Within vdW-DF3-opt1, ZrTa5Nb4 [#123] is found to have an electronic DOS in a window of about ±0.2 eV centered on the Fermi energy of 1.460 states/eV per atom.
Within PBEsol, the (110) surface of Fe4Pt3Ni [P4/mmm] (5.6 Å film) is found to have an electronic DOS in a window of about ±0.2 eV centered on the Fermi energy of 0.991 states/eV per atom, a spin polarization near the Fermi level of -55.46 % and a largest local spin magnetic moment μ_spin of 3.192 μB.